Simulation summary

Calculations on Ba4GaTaO8 in C2/m with PBE yield a heat of formation of -2.68 eV/atom.

With MS2, we obtain for ordered InP0.5Sb0.5 in P3m1 (at 1 gigapascals) an average DOS within approximately ±0.2 eV of the Fermi level of 0.027 states/eV per atom.

Calculations on ordered Ga0.75Al0.25N in Cm (+3% (001) biaxial strain) with PBE yield a volume per atom of 11.9 A^3/atom.

Calculations on tetragonal CrB (-1.5% [100] uniaxial strain) with PBEsol (remark: doubtful) yield a stress along the uniaxial loading direction (positive for tension) of -8.059 GPa.